clean (110) facet of W, reaction Hf(OtBu)4 → Hf(OtBu)3* + OtBu* (Hf(OtBu)4 = tetrakis(tert-butoxo)hafnium) at a full inhibitor layer of butylphosphonic acid (bound by BuPO3H2 → PC4H10O3* + ½ H2; 5.4 per nm²), less one molecule per cell,, 1.48 nm² supercell by r²SCAN+rVV10 (remark: not checked against measurements; a surface atom is drawn up, over an unknown barrier; from a constrained structure, not a true saddle; the inhibitors move aside, over an unknown barrier; the reference layer relaxed to a lower form) -> transition-state energy (relative to the separated reactants) 9.54 eV, activation barrier (from the adsorbed state) 10.41 eV, shift of the transition-state energy by the inhibitor (inhibited less uninhibited surface, each at its best site) 12.45 eV
clean (0001) facet of Ru, reaction C6H9* + H2 → hexyne + H* at a full inhibitor layer of 3-hexyne (bound by hexyne → C6H9* + ½ H2; 3.2 per nm²), 1.57 nm² supercell by RPBE//r²SCAN+rVV10 (remark: r2SCAN+rVV10 missed its lab check on layers' densities and losses; a barrierless path may exist; a higher saddle may lie on the way) -> transition-state energy (relative to the separated reactants) 0.00 eV, largest barrier from a minimum on the path itself 0.43 eV
bare Cu(111), reaction RuCp2 → C10H9Ru* + H* (by C-H scission; RuCp2 = bis(cyclopentadienyl)ruthenium) at a full inhibitor layer of aniline (bound by aniline → C6H6N* + ½ H2; 5.4 per nm²), 1.48 nm² cell by r²SCAN+rVV10 (remark: not checked against measurements; a surface atom is drawn up, over an unknown barrier; from a constrained structure, not a true saddle) -> transition-state energy (relative to the separated reactants) 3.04 eV, activation barrier (from the adsorbed state) 3.50 eV, shift of the transition-state energy by the inhibitor (inhibited less uninhibited surface, each at its best site) 2.82 eV
amorphous SiO2 with 4.1×10¹⁴ OH/cm², reaction O-[C3H9Si]* + Mo(NMe2)4 → O-Mo(NMe2)3* + [C3H9Si]NMe2 (Mo(NMe2)4 = tetrakis(dimethylamido)molybdenum) at a full inhibitor layer of (dimethylamino)trimethylsilane (bound by SiMe3(NMe2) + H* → SiC3H9* + C2H7N; 2.8 per nm²), less one molecule per cell,, 1.45 nm² supercell by HSE06-D3(BJ)//r²SCAN+rVV10 (remark: not checked against measurements; from a constrained structure, not a true saddle; one patch of a glass that a learned potential made; the slab has a lower form) -> transition-state energy (relative to the separated reactants) 1.83 eV, activation barrier (from the adsorbed state) 2.60 eV
vitreous Al2O3, reaction Al-O + NH3 → Al-NH2 + H-O of one molecule with one Al-O bond, breaking one 1.88 Å bond, chosen for its low saddle-point energy, between an attacked Al with 5 O ligands and a leaving O linking 3 Al at 94° and 131° to the bond by PBE0-D3(BJ) on r²SCAN+rVV10 geometries (remark: barely checked against measurements; a learned potential made the glass; other bonds change too; probably about 0.2 eV too low, to judge by coupled cluster on molecules; the search is unsure in glasses with a metal; the attacked bond doesn't fully break) -> transition-state energy (relative to the free gas and the empty glass) 0.30 eV
amorphous HfO2 with 6.7 OH per nm², reaction Hf(NMe2)4 → HfC8H24N4(H)* (in which the surface's O-H bond parts, with what it took from the surface in brackets; Hf(NMe2)4 = tetrakis(dimethylamido)hafnium) at a full inhibitor layer of methanethiol (bound by MeSH + OH* → CH3S* + H2O; 3.3 per nm²), 1.19 nm² cell by ωB97M-V//r²SCAN+rVV10 (remark: not checked against measurements; from a constrained structure, not a true saddle; one patch of a glass that a learned potential made) -> transition-state energy (relative to the separated reactants) -1.32 eV, shift of the transition-state energy by the inhibitor (inhibited less uninhibited surface, each at its best site) 1.32 eV
a-Si3N4 with 4.3 NH2/nm² and 4.3 NH/nm², reaction [C5H7O2]* + HfCp2Me2 → Me* + [C5H7O2]Hf(C5H5)2Me (HfCp2Me2 = bis(cyclopentadienyl)dimethylhafnium) at a full inhibitor layer of acetylacetone (enol) (bound by Hacac + NH2* → C5H7O2* + NH3; 3.4 per nm²), less one molecule per cell,, 1.16 nm² supercell by HSE06-D3(BJ)//r²SCAN+rVV10 (remark: not checked against measurements; from a constrained structure, not a true saddle; its edge-sharing tetrahedra may be unusually reactive; one patch of a glass that a learned potential made; the slab has a lower form) -> transition-state energy (relative to the separated reactants) 3.77 eV, activation barrier (from the adsorbed state) 4.57 eV
Si27C18O45H54 model of porous organosilicate glass (SiCOH) with two methyls for every three silicon atoms, reaction Si-CH3 + HF → Si-F + CH4 of one molecule with one Si-CH3 bond, at one 1.84 Å bond picked for a low transition state, with the attacked Si bonded to O at 1.62, O at 1.62, O at 1.63 and C at 1.84 Å, and the leaving C to H at 1.09, H at 1.09, H at 1.10 and Si at 1.84 Å at angles of 110°, 111° and 111° to the bond by PBE0-D3(BJ) on r²SCAN+rVV10 geometries (remark: barely checked against measurements; the glass is a bond-switching model; probably about 0.2 eV too low, to judge by coupled cluster on molecules) -> transition-state energy (relative to the free gas and the empty glass) 1.46 eV, activation barrier (from the molecule's lowest state beside the bond) 1.88 eV
vitreous CaMgSi2O6, reaction Si-O + H2O → Si-OH + H-O of one molecule with one Si-O bond, mean value for 3 representative bonds by r²SCAN+rVV10 (remark: barely checked against measurements; a learned potential made the glass; probably about 0.2 eV too low, to judge by coupled cluster on molecules; the search is unsure in glasses with a metal; at some sites the attacked bond doesn't fully break; at some sites a higher saddle may lie on the way; at some sites it includes a lasting rearrangement of the glass) -> transition-state energy (relative to the free gas and the empty glass) 1.09 eV
clean TiN(100), reaction [C6H5N]H* + Mo(NMe2)4 → [C6H5N]Mo(NMe2)3* + HNMe2 (Mo(NMe2)4 = tetrakis(dimethylamido)molybdenum) at a full inhibitor layer of aniline (bound by aniline → C6H6N* + ½ H2; 4.5 per nm²), less one molecule per cell,, 1.78 nm² supercell by r²SCAN+rVV10 (remark: not checked against measurements) -> transition-state energy (relative to the separated reactants) 1.22 eV, activation barrier (from the adsorbed state) 1.99 eV, reaction energy (from the separated reactants to the adsorbed products) 0.72 eV, reaction energy (from the separated reactants to the separated products) 0.45 eV
amorphous SiOCN with 11% H (modelled as Si40O40N18C10H14), reaction Si-N + HCl → Si-Cl + H-N of one molecule with one Si-N bond, at one 1.72 Å bond picked for a low transition state, with the attacked Si bonded to 1 O and 3 N, and the leaving N to 1 H and 2 Si at angles of 116° and 116° to the bond by rev-vdW-DF2 on r²SCAN+rVV10 geometries (remark: barely checked against measurements; the glass is a bond-switching model; probably about 0.2 eV too low, to judge by coupled cluster on molecules; the highest of 2 saddles; the attacked bond doesn't fully break) -> transition-state energy (relative to the free gas and the empty glass) -0.46 eV, activation barrier (from the molecule's lowest state beside the bond) 0.09 eV